Co2Cu3Al2 (No. 160), (0001) plane strained biaxially by +1%, remaining dimensions unchanged by PBEsol → mean density of states in a window of roughly ±0.2 eV centred on EF 0.764 states/eV per atom, degree of spin polarisation around EF -49.77 %, largest local magnetic moment (spin contribution) 1.634 Bohr magnetons, strain energy per atom 2.493 meV atom⁻¹, average of the two in-plane principal stresses (tension taken as positive) 3.418 GPa
Sr3Al3Si2TaO14 (No. 150) by SevenNet-l3i5+D3(BJ) (machine-learned potential) → C44 59.15 GPa, ν_VRH 0.286, polycrystalline longitudinal sound velocity 6.179 km s⁻¹, polycrystalline transverse sound velocity 3.384 km s⁻¹, Debye temperature from elastic constants 479.3 K
Co2Ni2GeSi3 (No. 6) by PBE → mean density of states in a window of roughly ±0.2 eV centred on EF 0.375 states/eV per atom
WRu (No. 187) by PBEsol → cell volume per atom 14.5 Å^3/atom
α-iron trifluoride, under biaxial strain of +3% in the (0001) plane by r²SCAN → largest local magnetic moment (spin contribution) 4.200 Bohr magnetons; vs experimental value: unstrained FeF3 (rhombohedral, R-3c): ordered moment = 4.45 μB (for Fe, neutron diffraction)
SnHfSi2O8 (No. 65), keeping the SnGeSi2O8 lattice by r²SCAN (remark: without LO-TO splitting) → ω_max(Γ) 985 cm-1
SrPbTiSnO6 (No. 25), under biaxial strain of -3% in the (001) plane by LDA (remark: doubtful) → electron band mass 2.30 m_0
CoNiCu (No. 107), (100) plane strained biaxially by +2%, remaining dimensions unchanged by PBEsol → magnetic moment 0.74 Bohr magnetons per atom